DFT results

Calculations on Hf₆SiAs₂ [P6̄, No. 174] with DFT-r2SCAN yield a D_calc of 12.14 g/cm3, a cohesion energy of 6.20 eV atom⁻¹ and a total density of states (TDOS) at EF of 0.31 per eV per atom. Calculations on ScNaK₂P₂ [Ibam, No. 72] with DFT-HSE06 yield a calculated lowest direct bandgap of 2.26 eV.